Simulation summary

monoclinic FeNi₁₅Sb₄ in P2₁/m; a learned potential, on slabs that it relaxed and DFT didn't; mean surface energy γ of the equilibrium morphology (slabs relaxed by ML force field, not by DFT): 1.78 J/m^2; relative area of the predominant {hkl} family on the equilibrium crystal shape (ECS), from MLIP-optimized slabs without DFT reoptimization: 24 %; flatness of the Wulff polyhedron based on surface slabs relaxed only with a machine-learned force field: 1.02; equilibrium morphology elongation (slabs optimised with an ML potential, not with DFT): 1.06; Wulff particle sphericity Ψ (surface slabs relaxed by a machine-learning force field, not DFT): 0.93